DFT results

Calculations on C interface diffusion at the Rh(111) ∥ TaN(0001) CSL interface (WC-type TaN, Ta termination) (matched at 16:13 surface cells, rotated by 13.9°, TaN strained by 1.5% and 1.5%) with r2SCAN meta-GGA (remark: this method missed its lab check; an idealized interface) yield an energy of the interstitial C above the most stable state of C there of 0.00 eV.